Simulation summary

r2SCAN+D3(BJ) run on 1T-TiTe₂, -3% (11-20) biaxial strain finished: cell parameter a = 3.705 angstrom, c = 6.361 angstrom, crystallographic density Dx = 6.513 g/cm^3, avg. NN distance rNN = 2.723 angstrom, d_min(Ti–first shell) = 2.723 angstrom, longest Ti–neighbour distance in the first coordination sphere = 2.757 angstrom [experimental value: unstrained TiTe2 (CdI2 type, P-3m1): density 6.26 g/cm³ (X-ray diffraction); unstrained TiTe2 (P-3m1): a = 3.774 Å]
r2SCAN+D3(BJ) run on ordered Hf₀.₂Ti₀.₈Te₂ [No. 164] finished: cell parameter a = 3.824 angstrom, c = 32.75 angstrom, crystallographic density Dx = 6.590 g/cm^3, avg. NN distance rNN = 2.786 angstrom